A two-dimensional crystal of GeSSe was studied in DFT (PBEsol), where its average nearest-neighbor distance equals 2.463 Å, its vertical distance between the top and bottom atoms equals 2.908 Å, its unit-cell parameter a equals 3.477 Å and its average nearest-neighbor distance at the 6-coordinate Ge site equals 2.480 Å.
NiCo5Fe4 (P4/mmm) was studied in PET-OMat-S (machine-learned potential), where its second-order elastic constant C44 equals 122.7 GPa and its Poisson's ratio (Voigt–Reuss–Hill average) equals 0.331.